Computed values

crystal; system; theory; remark; pre-reactive complex energy relative to the separated reactants (free molecule and empty glass) [eV]
GeSe with an amorphous structure; reaction Ge-Se + H2O → Ge-OH + H-Se of one molecule with one Ge-Se bond, one bond selected for low E_product, r = 2.4 Å, θ(Ge–Se–Ge) = 94°, nearest neighbors of attacked Ge: 4 Se, of leaving Se: 2 Ge; PBE0-D3(BJ) on r²SCAN+rVV10 geometries; "not checked against measurements; a learned potential made the glass"; -0.09
Si₄₀O₄₀N₁₈C₁₀H₁₄ model of amorphous SiOCN with 11 at.% hydrogen; reaction Si-O + CH3OH → Si-OCH3 + H-O of one molecule with one Si-O bond, at a typical Si–O–Si linkage of 120°, breaking bond 1.64 Å, target Si bonded to 2 O and 2 C, leaving O to 2 Si; PBE0-D3(BJ) on r²SCAN+rVV10 geometries; "not checked against measurements; the glass is a bond-switching model"; -0.73